Li2ZnCdP2 (space group P-4m2) (+1% uniaxial strain along [100]) was studied in CHGNet 0.3.0 (machine-learned potential), where its strain energy per atom equals 0.176 meV atom⁻¹ and its uniaxial stress σ (positive in tension) equals 0.385 GPa.

Within MEAM (force field), PtCu₂ (space group No. 12) (+1% biaxial strain in the (001) plane) is found to have a strain energy per atom of 1.686 meV atom⁻¹ and a mean in-plane stress (negative in compression) of 2.066 GPa.

hexagonal Mg₂Ni (+2.4% biaxial strain in the (10-10) plane) was studied in PET-OMAD-S (machine-learned potential), where its strain energy per atom equals 7.218 meV atom⁻¹ and its mean in-plane stress (negative in compression) equals 2.804 GPa.

BaPbHf2O6 (space group Pmm2) (+2.4% uniaxial strain along [001], other dimensions held) was studied in SCAN, where its strain energy per atom equals 5.546 meV atom⁻¹ and its uniaxial stress σ (positive in tension) equals 5.008 GPa.

Within PBE, In2Ga3N2As3 (space group Imm2) (+1% uniaxial strain along [100]) is found to have a strain energy per atom of 0.654 meV atom⁻¹ and a uniaxial stress σ (positive in tension) of 1.004 GPa.

A sheet of CdI2 (+2% biaxial strain in its plane) was studied in vdW-DF2, where its strain energy per atom equals 4.285 meV atom⁻¹ and its average in-plane stress (tensile positive) equals 0.571 N/m.

Within SevenNet-0 (machine-learned potential), CdZnSnO₄ (space group No. 51) (+0.8% biaxial strain in the (001) plane) is found to have a strain energy per atom of 0.889 meV atom⁻¹ and a mean in-plane stress (negative in compression) of 1.328 GPa.

Within LDA, hexagonal lanthanum oxysulfide (+2.25% shear strain between [11-20] and [1-100]) is found to have a strain energy per atom of 1.507 meV atom⁻¹ and a shear stress of 1.131 GPa.